First-principles data

## a-InGaZnO (In:Ga:Zn = 3:1:1), O atom (of those within 4 Å) whose 1s level changes most at an O vacancy (charge +2)
HSE06 ΔSCF on r²SCAN geometries results
remark: not checked against measurements; a learned potential made the glass; some sites aren't minima in HSE06; some sites include a lasting rearrangement of the glass
1-sigma scatter of the oxygen 1s core-electron binding energy shift (ΔCEBE) across 16 sites: 0.39 eV